First-principles data

formula & case & functional & remark & result \\
\hline
wurtzite ZnO with Sr on 8.33% of the cation sites & stress-free, one quasi-random Zn44Sr4O48 cell, single domain & DFT (LDA) & not checked against measurements & piezoelectric constant e33 1.36 C/m²; piezoelectric constant e31 -0.65 C/m²; piezoelectric constant e15 -0.51 C/m²; piezoelectric constant e31,f of a clamped film -1.43 C/m² \\
polar orthorhombic ZrO$_{2}$ (space group 29) with cation-site Ba at 3.12% and compensating O vacancies on 1.56% of the O sublattice & (111) film at +3% biaxial strain, one quasi-random Zr31BaO63 cell, single domain, axis 1 the long one and 3 along the polarization as counted from fluorite & DFT-r2SCAN & not checked against measurements & piezoelectric constant e33 -2.38 C/m²; piezoelectric constant e31 -4.64 C/m²; piezoelectric constant e32 -3.23 C/m²; piezoelectric constant e15 -0.58 C/m²; piezoelectric constant e24 0.53 C/m² \\